Calculated properties

| Formula | Space group | System | Functional | Remark | Total magnetic moment per cell [μB] | Maximum local spin moment [μB] |
|---|---|---|---|---|---|---|
| Ga3NAs2 | Pmm2, No. 25 | neutral As vacancy (V_As) (site 1 of 3), 24-atom supercell | GGA-PBEsol | doubtful | 0.453 | 0.031 |